Simulation summary

Compound  Symmetry  Case  Theory  Remark  Result
dried non-crystalline SiO2 with strained, surface-exposed Si and free OH at an areal density of 1.4 nm⁻²  -  C atom (in C8H11O2Si; bonded to 2 C and Si) of reacted SiPh(OMe)3 (split into C8H11O2Si (on O) and CH3O (on Si)), 0.69 nm⁻² coverage  HSE06 ΔSCF on r2SCAN+rVV10 geometries  not checked against measurements; one small patch, and a learned potential made the glass; the surface is metastable, as it has a lower form; other products may be lower  core-level C 1s binding-energy shift (relative to C bonded to 2 C and Si in gaseous SiPh(OMe)3) -0.57 eV
MgO(100) (clean surface)  -  N atom (bonded to 2 C and Ti, and to Mg of the surface; N-C 1.46 Å, N-Ti 2.05 Å, N-surface Mg 2.32 Å; one of 2 alike) of intact adsorbed Ti(NMe2)4, 0.71 nm⁻² coverage  PBEsol ΔSCF on r2SCAN+rVV10 geometries  not checked against measurements  N 1s photoemission binding-energy shift ΔEb from the N site bonded to 2 C and Ti in an isolated TDMAT molecule -0.48 eV
gas-phase reaction Lu(OtBu)3 → Lu(OH)(OtBu)2 + Me2C=CH2  -  -  r2SCAN-D4//PBE0-D3(BJ)  not checked against measurements  enthalpy of activation at 298 K (one step) 249.8 kJ/mol
gas-phase dissociative electron attachment e⁻ + InMe2F → InMe2 + F⁻  -  -  ωB97M-V//ωB97X-D3(BJ)  not checked against measurements  0 K thermochemical limit for the reaction 1.89 eV
NiRhP  P4/nmm  r2SCAN structure  LAK + Boltzmann transport with a constant mean free path  the same calculation in r2SCAN missed its lab check; a component's sign depends on the scattering that is assumed  ordinary Hall coefficient R0 at 295 K in a weak field parallel to a (negative for electron-like carriers) -2.53 ×10⁻¹⁰ m³/C; normal Hall coefficient at 295 K in a weak magnetic field parallel to c (negative for n-type conduction) 1.40 ×10⁻¹⁰ m³/C; directional mean of the ordinary Hall coefficient for ωcτ ≪ 1 at 295 K (RH < 0 for electrons) -1.22 ×10⁻¹⁰ m³/C
the gas-phase dissociative ionization e⁻ + SiH(OMe)3 → Si(OMe)3 + H⁺ + 2 e⁻  -  -  PBE0-D3(BJ)//ωB97X-D3(BJ)  not checked against measurements  0 K thermochemical limit for the reaction 17.55 eV
Si27C18O45H54 model of organosilicate glass (SiCOH) with a methyl-to-silicon ratio of 2:3  -  reaction Si-O + NH3 → Si-NH2 + H-O of one molecule with one Si-O bond, for one representative 1.61 Å Si–O bond, attacked Si coordinated by 4 O, leaving O by 2 Si, Si–O–Si angle 139°  PBE0-D3(BJ) on r2SCAN+rVV10 geometries  the glass is a bond-switching model  theoretical Γ-point band gap of the cell before the molecule is introduced 7.91 eV; theoretical Γ-point band gap of the supercell in the pre-reaction complex 6.43 eV; theoretical Eg (Γ point, TS) 7.25 eV; theoretical Eg (supercell, Γ, product state) 7.54 eV
polar orthorhombic (Pca21) Hf0.5Zr0.5O2 with Ge on 18.8% of the cation sites  -  σ = 0, Hf13Zr13Ge6O64 SQS (one configuration), homogeneous P reversal through Pbcm, O anions traversing the metal planes  HSE06 on r2SCAN+rVV10 geometries  not checked against measurements; the polar phase is strongly distorted  polarization switching barrier 240.0 meV per formula unit
amorphous In-Ga-Zn-O (In:Ga:Zn = 1:1:4)  -  O atom (neighbours Ga at 1.90 Å (which has 4 O), Zn at 1.94 Å (4 O), Zn at 1.98 Å (3 O), Zn at 2.05 Å (3 O); 3.17 Å from the defect) at an O vacancy (charge 0; the missing O was bonded to 4 Zn; nearest metals Zn at 1.5 Å, Zn at 1.8 Å, Zn at 1.9 Å, Zn at 3.2 Å and Zn at 3.3 Å)  r2SCAN with half a core hole  such values missed their lab check; a learned potential made the glass  O K-edge absorption onset shift relative to the same atom without the defect -0.42 eV; change in oxygen K-edge X-ray absorption centroid energy from that of the same atom without the defect -0.10 eV
V_O+2H near the interface of a-SiO2 on a-InGaZnO4 (model 2)  -  6.6 Å into the a-InGaZnO4 from interface 1  DFT-HSE06  one site in one model; a nearby site is lower; a lower state of another sort isn't counted; a lower structure may be missing; the passivant doesn't stay bonded at the defect; includes a wider rearrangement of the stack; an unsure charge correction; not checked against measurements  dissociation energy into 2 separate interstitial H atoms 5.0 Å into amorphous InGaZnO4 (positive if bound), Fermi level at the valence band maximum of amorphous InGaZnO4 3.59 eV
perovskite-type SrTiO3 in which tin replaces 2 of the titanium atoms in 8 formula units  -  one quasi-random cell, stress-free, space group Cmc21, pseudocubic axes a ≤ b ≤ c  DFT (LDA)  not checked against measurements  a-axis lattice constant 3.879 Å; cell length b 3.899 Å; lattice constant c 3.899 Å; V per formula unit 58.95 Å^3; avg. ∠M–X–M (X = anion linking MX₆ octahedra) 166.8 °; max(abs(α − 90°), abs(β − 90°), abs(γ − 90°)) 0.3 °
amorphous InGaZnO4 (cooled at 270 K/ps)  -  Zn atom (with a share of the trapped electrons; neighbours O at 1.99, 2.12 and 2.15 Å; nearest metal Zn at 2.50 Å; 1.81 Å from the defect) at an O vacancy holding one H (charge -1; as H on metal; the missing O was bonded to 1 In, 1 Ga and 2 Zn; nearest metals Zn at 1.7 Å, Zn at 1.8 Å, Ga at 1.8 Å, In at 2.6 Å and Zn at 3.3 Å)  DFT-r2SCAN  a learned potential made the glass; it may ionize in a larger cell; metals trap two of the electrons, and in HSE06 such forms are almost never as stable as charge +1  increase in s-electron count within the atomic sphere relative to the same atom without the defect 0.09